α-cristobalite SiO2(101) with a surface Si–CH3 density of 4.9 nm⁻², reacted RuO4 (turned into CH3O4Ru (with CH3 from the slab, on Si)), adsorbed at an areal density of 0.61/nm²; r2SCAN on r2SCAN+rVV10 geometries (remark: other products may be lower); vacuum-level shift upon adsorption (vs. the adsorbate-free surface) -0.24 eV
bare monoclinic HfO2(001), O atom (in C5HF6O2; bonded to C, and to Hf of the surface) of reacted hexafluoroacetylacetone (enol) (split into C5HF6O2 (on Hf and O) and H (on O)), coverage 0.95 per nm²; PBEsol ΔSCF on r2SCAN+rVV10 geometries (remark: its lab check passed, but had no case like this; the surface is metastable, as it has a lower form; other products may be lower); EB(O 1s) (adsorbate-free surface E_vac = 0, calibrated to one experimental line) 537.09 eV; O 1s chemical shift referenced to the substrate's own O 1s line 0.91 eV